hexagonal silicon carbide in P63mc, 4H polytype, in biaxial tension in (10-10), equal strains in the plane, free along its normal / DFT-r2SCAN / separation of the silicon–carbon neighbours most extended by the load when biaxially strained by 10%: 2.091 Å / separation of the silicon–carbon neighbours most extended by the load when biaxially strained by 12%: 2.141 Å / separation of the silicon–carbon neighbours most extended by the load when biaxially strained by 14%: 2.192 Å